When a Xe atom (bonded to 2 F) of intact adsorbed XeF2 on pristine anatase TiO₂(101) (surface coverage 0.86 nm⁻²) is calculated with r2SCAN+rVV10 (remark: at best metastable, as a reacted form is lower), the minimum Xe–F bond length is 1.96 angstrom, the maximum bond distance r_max(Xe–F) is 2.07 angstrom and the vertical distance above the highest heavy atom of the adsorbate-free surface is 2.4 angstrom.